{"compound": "beta-cobalt aluminide", "system": "Ru_Co defect, 1/16 substitution", "method": "DFT (LDA)", "density of states within about 0.4 eV of the Fermi level [states/eV per atom]": 0.426}
{"compound": "cubic IrLa2Pd", "space_group": "Fm-3m", "system": "Ni_Ir defect, 1/8 substitution", "method": "vdW-DF-cx", "density of states within about 0.4 eV of the Fermi level [states/eV per atom]": 0.648}
{"compound": "tetragonal HfNi2Si2", "space_group": "I4/mmm", "system": "Li_Si defect, 10% Li substitution", "method": "HISS", "density of states within about 0.4 eV of the Fermi level [states/eV per atom]": 0.350}
{"compound": "hexagonal AlCu6Zn", "space_group": "P-6m2", "system": "Zn_Cu[0] defect (site 2 of 2), 24-atom host supercell", "method": "DFT-PBEsol", "density of states within about 0.4 eV of the Fermi level [states/eV per atom]": 0.298}